Q: What does SevenNet-0 (machine-learned potential) give for Pb3TeO4I2 (Amm2, No. 38)?
A: The enthalpy of formation is -1.10 eV per atom.